## monoclinic Zn2PtO4 (1 0 -2) surface in P2/c, monoclinic
r2SCAN results
remark: may be polar
E_surf: 1.46 J m⁻²

## trigonal Sc2ZrN2 (10-13) surface in P-3m1, trigonal
r²SCAN+rVV10 results
E_surf: 1.77 J m⁻²

## hexagonal Co4SiSb2 (10-16) surface in P6_3/mmc, hexagonal
r2SCAN results
E_surf: 1.39 J m⁻²

## cubic MgCd3Se4 (3 1 0) surface in P-43m, cubic
r²SCAN+rVV10 results
remark: perhaps lowered by a distortion
E_surf: 0.63 J m⁻²